Computed values

Calculations on niobium tungsten rhenium phosphide (NbWRe2P4) (space group Pmm2) (SL with (m, n) = (1, 1)) with PET-OMAD-S (machine-learned potential) yield a volume per atom of 14 A^3/atom.